DFT results

* K7 O6 Ta1 in R3, rhombohedral: PBEsol mean atomic volume 17.6 Å³/atom